Calculated properties

band alignment in G0W0 (on r2SCAN's bands) predicts that the (010) facet of K2Pb2Te3 in C2/c (remark: about 1.2 eV more on a face of like energy) has a margin for making hydrogen at pH 7 by G0W0 of 0.60 eV.
band alignment in G0W0 (on r2SCAN's bands) predicts that the (001) facet of RbPb2I5 in I4/mcm (against: water) (remark: about 1.4 eV less on a face of like energy) has a margin for making hydrogen at pH 7 by G0W0 of 1.09 eV.
band alignment in G0W0 (on r2SCAN's bands) gives the (010) facet of LiGaTe2 in Pna21 (against: water) a margin for making hydrogen at pH 7 by G0W0 of 0.37 eV, a margin for making oxygen at pH 7 by G0W0 of 1.30 eV and a limiting margin for splitting neutral water by G0W0 of 0.37 eV.